First-principles data

Formula & Symmetry & System & Method & Result \\
\hline
Si$_2$Se$_3$F$_2$ & Pmn2$_1$, no. 31 & - & r²SCAN+rVV10 & net moment 0.00 μB per atom \\
MgAuGa & P-62m, no. 189 & (10-11) surface & r2SCAN meta-GGA & surface energy 0.84 J/m² \\